HSE03+SOC predicts that Sr2MgAg (P4/mmm) has a density of states within about 0.2 eV of the Fermi level of 0.796 states/eV per atom. r2SCAN+SOC predicts that a (010)-oriented orthorhombic Nb$_{2}$Ta surface (Cmmm) (13.9-Å-thick slab) has a density of states within about 0.2 eV of the Fermi level of 1.345 states/eV per atom. PBEsol gives orthorhombic NiHf$_{2}$C (Cmcm) a density of states within about 0.2 eV of the Fermi level of 0.430 states/eV per atom, a shear modulus (Hill average) of 92.30 GPa, a Young's modulus (Hill average) of 238.9 GPa, a Poisson's ratio (Hill average) of 0.294, a longitudinal speed of sound in a polycrystal of 5.016 km/s and a transverse speed of sound in a polycrystal of 2.710 km/s. vdW-DF-cx gives a (110) film of ZnNiY$_{2}$ (approximately 10 Å thick, with Cu on the outermost Y sites) a density of states within about 0.2 eV of the Fermi level of 0.536 states/eV per atom. LDA gives a (110)-oriented cubic MoV$_{2}$Ti surface (Fm-3m) (6.5-Å-thick slab) a density of states within about 0.2 eV of the Fermi level of 1.623 states/eV per atom. HSE06 gives a (110)-oriented tetragonal Ni$_{5}$Pt$_{3}$ surface (P4/mmm) (7.5-Å-thick slab) a density of states within about 0.2 eV of the Fermi level of 0.318 states/eV per atom, a spin polarisation near the Fermi level of -4.75 % and a largest spin moment on one atom of 1.365 μB. r2SCAN+D3(BJ)-ATM gives a (100)-oriented orthorhombic InCuAg$_{3}$ surface (Pnma) (10.5-Å-thick slab) a density of states within about 0.2 eV of the Fermi level of 0.299 states/eV per atom. optB86b-vdW gives the (100) surface of SrMgIn3 (I-4m2) (9.3 Å film) (remark: doubtful) a density of states within about 0.2 eV of the Fermi level of 0.506 states/eV per atom.